Computed values

Within rev-vdW-DF2, a freestanding sheet of Ta2CSeTe is found to have a formation energy of -0.62 eV per atom.
Within LAK, nickel palladium silicide (NiPdSi) in P4/nmm, #129 (remark: doubtful: it includes the strain energy of another functional's geometry) is found to have a formation energy of -0.52 eV per atom.
Measurements on Ni2B (I4/mcm) find a formation enthalpy of -63.8 kJ/mol (tetragonal, 298 K). Within r2SCAN+rVV10, dinickel boride (Ni2B) in I4/mcm, #140 is found to have a formation energy of -0.30 eV per atom.
Within r2SCAN+rVV10, titanium cobalt antimonide (Ti2CoSb) in P21/m, #11 is found to have a formation energy of -0.40 eV per atom.
ordered CuIn0.5Al0.5STe0.5Se0.5 in P1, #1 (3 + 3 superlattice) was studied in r2SCAN meta-GGA, where its formation energy equals -0.65 eV per atom.
BaPtGaSnGe in Aem2, #39 (1 + 1 superlattice) was studied in r2SCAN+SOC (remark: doubtful: it includes the strain energy of another functional's geometry), where its formation energy equals -0.70 eV per atom.
Within OFR2, platinum silicide (PtSi2) in Fm-3m, #225 is found to have a formation energy of -0.42 eV per atom.
nickel iridium silicide (NiIr2Si2) in P-3m1, #164 was studied in RPA@r2SCAN, where its formation energy equals -0.47 eV per atom.